First-principles data

Q: What does r2SCAN+rVV10 give for Ga2SnGeSe6 (space group Fdd2, no. 43)?
A: The density is 4.92 g/cm³, the energy above competing phases is 45 meV/atom and the cohesive energy is 3.47 eV/atom.

Task: estimate the r2SCAN meta-GGA result for BaMg2P2 (space group P-3m1, no. 164).
Answer: density 3.28 g/cm³, energy above competing phases -116 meV/atom and cohesive energy 3.58 eV/atom

Q: What does r2SCAN meta-GGA give for Na2CuO2 (space group Cmc21, no. 36)?
A: The density is 3.90 g/cm³, the energy above competing phases is 8 meV/atom and the cohesive energy is 3.58 eV/atom.

Q: What does r2SCAN meta-GGA give for ZnBeGe2N4 (space group I-4)?
A: The density is 5.59 g/cm³, the energy above competing phases is 38 meV/atom and the cohesive energy is 4.54 eV/atom.

Task: estimate the r2SCAN meta-GGA result for SrAuGa (space group Imm2, no. 44).
Answer: density 8.21 g/cm³, energy above competing phases -19 meV/atom, cohesive energy 3.41 eV/atom and states at Fermi level 0.49 per eV per atom

Task: estimate the r2SCAN+rVV10 result for RbZr5Te8 (space group C2/m, no. 12).
Answer: density 6.23 g/cm³, energy above competing phases -10 meV/atom, cohesive energy 4.76 eV/atom and states at Fermi level 0.38 per eV per atom

Q: What does r2SCAN+rVV10 give for Ag2CdSnSe3S (space group Cm, no. 8)?
A: The density is 5.58 g/cm³, the energy above competing phases is 18 meV/atom and the cohesive energy is 3.18 eV/atom.

Q: What does r2SCAN meta-GGA give for gamma-Mg2SiO4?
A: The density is 3.57 g/cm³, the energy above competing phases is 55 meV/atom and the cohesive energy is 5.80 eV/atom.
Experiment gives it a density of 3.55 g/cm³ (ringwoodite (γ, spinel)).

Task: estimate the r2SCAN meta-GGA result for Pt5In2Al (space group Pbam, no. 55).
Answer: density 15.80 g/cm³, cohesive energy 5.25 eV/atom and states at Fermi level 0.33 per eV per atom

Q: What does r2SCAN+U give for Ca3Co2O7 (space group Cmc21)?
A: The density is 4.46 g/cm³ and the energy above competing phases is 83 meV/atom.

Task: estimate the r2SCAN+rVV10 result for Y2Se3 (space group Fddd).
Answer: density 4.82 g/cm³, energy above competing phases -69 meV/atom and cohesive energy 5.55 eV/atom
In the lab, it shows a density of 5.13 g/cm³.

Q: What does r2SCAN meta-GGA give for corundum-type Ga2O3?
A: The density is 6.46 g/cm³, the energy above competing phases is 18 meV/atom and the cohesive energy is 4.91 eV/atom.
Experimentally, Ga2O3 (R-3c) has a density of 6.44 g/cm³ (corundum, calculated from unit cell). Experimentally, Ga2O3 (C2/m) has a cohesive energy of 4.94 eV per atom (heats of formation).

Task: estimate the r2SCAN meta-GGA result for Mn6Co6Ga3Ge (space group R3m).
Answer: density 8.30 g/cm³, energy above competing phases 28 meV/atom, cohesive energy 4.00 eV/atom and states at Fermi level 0.34 per eV per atom

Task: estimate the r2SCAN meta-GGA result for La3Ni2Ge2 (space group Immm, no. 71).
Answer: density 6.81 g/cm³, energy above competing phases 38 meV/atom, cohesive energy 4.81 eV/atom and states at Fermi level 0.81 per eV per atom

Q: What does r2SCAN+rVV10 give for MgAl2SiN4 (space group Pmn21)?
A: The density is 3.22 g/cm³, the energy above competing phases is 4 meV/atom and the cohesive energy is 5.71 eV/atom.

Task: estimate the r2SCAN meta-GGA result for TiFe14Al (space group Cmmm, no. 65).
Answer: density 7.40 g/cm³, energy above competing phases 16 meV/atom, cohesive energy 4.68 eV/atom and states at Fermi level 0.53 per eV per atom

Task: estimate the r2SCAN meta-GGA result for KSbO2 (space group C2/c).
Answer: density 4.25 g/cm³, energy above competing phases -37 meV/atom and cohesive energy 3.92 eV/atom

Q: What does r2SCAN meta-GGA give for YCo2In (space group Pmma, no. 51)?
A: The density is 7.35 g/cm³, the energy above competing phases is 23 meV/atom, the cohesive energy is 4.29 eV/atom and the states at Fermi level is 0.56 per eV per atom.

Q: What does r2SCAN meta-GGA give for Sc4TaN5 (space group I4/m, no. 87)?
A: The density is 6.48 g/cm³, the energy above competing phases is 25 meV/atom, the cohesive energy is 6.84 eV/atom and the states at Fermi level is 0.22 per eV per atom.

Task: estimate the r2SCAN meta-GGA result for Mn2CoIn (space group Imm2, no. 44).
Answer: density 7.78 g/cm³, energy above competing phases 124 meV/atom, cohesive energy 3.44 eV/atom and states at Fermi level 0.35 per eV per atom

Task: estimate the r2SCAN meta-GGA result for BaBS3 (space group P1, no. 1).
Answer: density 3.15 g/cm³, energy above competing phases 43 meV/atom and cohesive energy 4.70 eV/atom

Task: estimate the r2SCAN meta-GGA result for SrTe2 (space group I4/mcm, no. 140).
Answer: density 5.39 g/cm³ and cohesive energy 3.45 eV/atom

Q: What does r2SCAN+D4 give for trigonal GeSb4Te7?
A: The density is 6.30 g/cm³ and the energy above competing phases is 8 meV/atom.
When it is measured, the density is 6.503 g/cm³ (trigonal, calculated from lattice parameters).

Q: What does r2SCAN meta-GGA give for KMo3Te3 (space group P63/m, no. 176)?
A: The density is 6.15 g/cm³, the energy above competing phases is -68 meV/atom and the cohesive energy is 4.10 eV/atom.

Q: What does r2SCAN meta-GGA give for Sr3GeBr2 (space group C2/m)?
A: The density is 3.97 g/cm³, the energy above competing phases is 2 meV/atom and the cohesive energy is 3.54 eV/atom.

Q: What does r2SCAN meta-GGA give for Rb3BS3 (space group P21/c, no. 14)?
A: The density is 2.85 g/cm³, the energy above competing phases is -117 meV/atom and the cohesive energy is 3.69 eV/atom.

Q: What does r2SCAN meta-GGA give for Rb2Sr3I8 (space group C2/m, no. 12)?
A: The density is 3.50 g/cm³, the energy above competing phases is 15 meV/atom and the cohesive energy is 3.19 eV/atom.

Task: estimate the r2SCAN meta-GGA result for La2In (space group P-6m2, no. 187).
Answer: density 6.53 g/cm³, energy above competing phases 7 meV/atom, cohesive energy 3.91 eV/atom and states at Fermi level 0.74 per eV per atom

Q: What does vdW-DF-cx give for Bi2Ge2Se5 (space group P-3m1)?
A: The density is 6.95 g/cm³ and the energy above competing phases is 8 meV/atom.

Q: What does r2SCAN meta-GGA give for Ba3Bi2O6 (space group I4/mmm, no. 139)?
A: The density is 7.23 g/cm³, the energy above competing phases is 42 meV/atom and the cohesive energy is 4.70 eV/atom.

Task: estimate the DFT (PBEsol) result for Pt2Si3 (space group P63/mmc).
Answer: density 9.97 g/cm³, energy above competing phases 6 meV/atom and states at Fermi level 0.27 per eV per atom

Q: What does r2SCAN meta-GGA give for MgNi2O3 (space group Immm, no. 71)?
A: The density is 5.77 g/cm³, the energy above competing phases is 8 meV/atom and the cohesive energy is 5.03 eV/atom.